According to LDA, a bilayer of GaSe-type GaInSe2 (Se-Ga-In-Se from the bottom) on SnSe2 in AbC CaaC stacking (sites lettered from the bottom, anions in capitals, strained to a common lattice) (remark: not checked against measurements) has an energy relative to AbC AbbA stacking of 89.39 meV per unit cell, a van der Waals gap (distance between facing atomic planes) of 3.748 Å and an electrostatic potential difference (vacuum above minus vacuum below) of -200.1 mV.

At the r2SCAN+rVV10 level, a bilayer of GaSe-type GaInSe2 (Se-In-Ga-Se from the bottom) on ZrSe2 in AbC CaaC stacking (sites lettered from the bottom, anions in capitals, strained to a common lattice) (remark: not checked against measurements) shows an energy relative to AbC AbbA stacking of 75.79 meV per unit cell, a van der Waals gap (distance between facing atomic planes) of 3.747 Å and an electrostatic potential difference (vacuum above minus vacuum below) of 363.8 mV.

At the optB86b-vdW level, a parallel bilayer of GaSe-type AlSe on SnS2 midway between AbC AbbA and AbC BccB stacking (sites lettered from the bottom, anions in capitals, strained to a common lattice) (remark: not checked against measurements; sensitive to the choice of valence shells) shows an energy relative to AbC AbbA stacking of 17.39 meV per unit cell and a van der Waals gap (distance between facing atomic planes) of 3.218 Å.